First-principles data

compound  symmetry  method  result
In₃Y₂Zn  Fmmm  r2SCAN meta-GGA  unscreened plasma energy of free electrons 4.09 eV; least unscreened plasma energy over polarisations 3.94 eV; lowest plasmon 12.66 eV; sunlight absorbed by an opaque piece 45 %; daylight through a 10 nm film 19 %; width of hyperbolic range 0.00 eV
Co₂LaPSi  I4mm  r2SCAN meta-GGA  states at the Fermi level per eV per atom of its element (La 5d) 0.55; states at the Fermi level per eV per atom of its element (La 4f) 0.079; states at the Fermi level per eV per atom of its element (Co 3d) 0.59; states at the Fermi level per eV per atom of its element (Si 3p) 0.25; states at the Fermi level per eV per atom of its element (P 3p) 0.16
Mn₄MoZn  F-43m  r2SCAN meta-GGA  interband ε2 (3 eV) 21; interband ε2 (5 eV) 10
K₃Nd₂Se₆Y  C2/m  r2SCAN+rVV10  nearest neighbours (Y–Se) 2.89 Å; nearest neighbours (Nd–Se) 2.96 Å; nearest neighbours (K–Se) 3.27 Å